When cubic LiCl(100)/cubic SrO(100), lattice match 2 is calculated with r2SCAN+rVV10, the work of separation is 0.370 J/m², the shortest distance across is 1.87 Å and the interface dipole is 1.02 eV.
When InHfTe (space group P4/nmm, #129) is calculated with r2SCAN, the net magnetic moment is 0.00 μB/atom.